DFT results

PBEsol predicts that NaAlSiTe₄ in I-4 has a minimum optical phonon frequency ω_min at the Γ point (imaginary modes negative) of 33.13 cm^-1. r2SCAN gives Pd₂PtCu₅ in Cmmm an electronic DOS in a window of about ±0.2 eV centered on the Fermi energy of 0.456 states/eV per atom. PET-MAD-S 1.6+D3(BJ) (machine-learned potential) gives C₇H₃F₂Sb in P2₁/m (remark: without LO-TO splitting) a maximum zone-center phonon frequency (no LO-TO splitting) of 3243 cm^-1. SevenNet-l3i5 (machine-learned potential) predicts that CuHg₂GaS₄ in Ama2 has a shear modulus (VRH average) of 19.78 GPa, a modulus of elasticity (Hill average) of 53.48 GPa, an ω_max(Γ) of the simulation cell of 321.7 cm^-1, an energy relative to the ordered I-4 structure of 18.43 meV atom⁻¹, an isotropic Poisson ratio (VRH) of 0.352 and a longitudinal sound speed in the polycrystalline material of 3.787 km/s. SevenNet-l3i5 (machine-learned potential) predicts that Cs₄KCuO₂Te in P4/mmm (remark: without LO-TO splitting) has a maximum zone-center phonon frequency (no LO-TO splitting) of 620 cm^-1. HSE06+BSE gives CsRbLa2O4 in P-6m2 (-1% uniaxial strain along [1-100]) a reflectivity R(λ = 589 nm) of 11.96 % and a n(589 nm) of 2.057. CHGNet 0.3.0 (machine-learned potential) gives Sc2AsTe in R-3m (+2% uniaxial strain along [11-20]) a strain energy Es of 1.025 meV atom⁻¹ and a uniaxial stress (+ tensile, − compressive) of 0.676 GPa. r2SCAN+rVV10 predicts that RaSrCaFeS₆ in F-43m has a ΔHf of -1.39 eV atom⁻¹. EAM (force field) gives Ti₂FeCo₂ in Immm (-1% strain applied along the [001] axis) a V/N of 14.1 Å^3/atom. optB88-vdW predicts that TaNbZr2Ti4As4 in Amm2 has a calculated band gap of 0.00 eV. r2SCAN predicts that Mn₄NiIr₃ in I4/mmm has a magnetic moment of 2.13 Bohr magnetons per atom. r2SCANh predicts that MgCdZn₂S₄ in I-42m (biaxially strained by +2.25% in the (001) plane) has a calculated smallest direct gap of 3.069 eV.